Calculated properties

compound, symmetry, case, theory, remark, Seebeck coefficient at 300 K and a carrier concentration of 1e+18 cm⁻³ [μV/K], Seebeck coefficient at 300 K and a carrier concentration of 1e+19 cm⁻³ [μV/K], Seebeck coefficient at 300 K and a carrier concentration of 1e+20 cm⁻³ [μV/K], Seebeck coefficient at 300 K and a carrier concentration of 1e+21 cm⁻³ [μV/K]
tetragonal MgHfPd2Bi2, "I-42d, tetragonal", n-type conduction, r2SCAN+SOC, "The undoped crystal's own electrons and holes change the coefficient by 10 μV/K or more up to 10¹⁹ per cm³ at 300 K, up to 10²⁰ at 600 K and up to 10²⁰ at 900 K, and the second set's often at heavier doping and lower temperature too. Those values, of which some even have their sign reversed, hang on the overlap, and on giving electrons and holes the same relaxation time. HSE06 gives these bands no gap", 32, -4, -88, -59
trigonal MgZn2P2, "P-3m1, trigonal", holes in the valence band, HSE06+SOC, -, 526, 333, 176, 42
Li3Ba2NbN4, C2/c, holes, r2SCAN+SOC, -, 733, 534, 338, 158
Ca3Ga3TaSi2O14, P321, electrons, r2SCAN+SOC, -, -492, -298, -134, -49
trigonal ZrSn2O6, "P-31m, trigonal", n-type conduction, HSE06+SOC, -, -373, -186, -56, -68
CdSiSb2, I-42d, holes, r2SCAN+SOC, "The undoped crystal's own electrons and holes change the coefficient by 10 μV/K or more up to 10¹⁹ per cm³ at 900 K, and the second set's often at heavier doping and lower temperature too. Those values hang on the gap, and on giving electrons and holes the same relaxation time. r2SCAN usually makes a gap too narrow. HSE06 gives these bands a gap of 0.84 eV", 307, 158, 76, 29
Y3AlO6, R-3, electrons, HSE06+SOC, -, -684, -486, -293, -123
YMgAl, P-62m, electrons, r2SCAN+SOC, "The undoped crystal's own electrons and holes change the coefficient by 10 μV/K or more up to 10²¹ per cm³ at 300 K, up to 10²¹ at 600 K and up to 10²¹ at 900 K, and the second set's often at heavier doping and lower temperature too. Those values hang on the overlap, and on giving electrons and holes the same relaxation time. r2SCAN can close a real gap. HSE06 gives these bands no gap", -17, -17, -18, -22